Simulation summary

Compound	Space group	System	Method	Remark	Result
bare Cu(111)	-	B atom (in B2H5; bonded to 4 H and B) of the adsorbed product of the step B2H6 → H* + B2H5* (B2H6 dissociates at its B-H bond), coverage 1.14 per nm²	r2SCAN ΔSCF on r2SCAN+rVV10 geometries	not checked against measurements; the product may have lower forms	core-level B 1s binding-energy shift (relative to B bonded to 4 H and B in gaseous B2H6, after adding the adsorbate-free surface's work function) -3.12 eV; initial-state part of the B 1s shift (relative to B bonded to 4 H and B in gaseous B2H6, after adding the adsorbate-free surface's work function) 0.30 eV; final-state (screening) part of the B 1s shift (relative to B bonded to 4 H and B in gaseous B2H6, after adding the adsorbate-free surface's work function) -3.42 eV
h-BN	P63/mmc	B on N's site next to interstitial H, at the measured lattice, charge -1, atom: B with 1 H at 1.21 Å and 3 B at 1.56 to 1.60 Å, part of the defect	HSE06 ΔSCF on r2SCAN geometries	such values missed their lab check, which had only other elements	core-level B 1s binding-energy shift (relative to the perfect crystal) -7.10 eV
4H-SiC	P63mc	B on Si's site next to Cl on C's site, 4H polytype, charge +2, on the Si site with 4 C at 1.88 to 1.89 Å and the C site with 4 Si at 1.88 to 1.90 Å, atom: B with 3 C at 1.64 to 1.65 Å, part of the defect	PBEsol ΔSCF on r2SCAN geometries	such values missed their lab check, which had only other elements	core-level B 1s binding-energy shift (relative to B on Si's site at charge -1) 1.68 eV
bare monoclinic ZrO2(-111)	-	B atom (bonded to 3 Cl, and to O of the surface) of intact adsorbed BCl3, coverage 0.75 per nm²	HSE06 ΔSCF on r2SCAN+rVV10 geometries	not checked against measurements	core-level B 1s binding-energy shift (relative to B bonded to 3 Cl in gaseous BCl3) -2.35 eV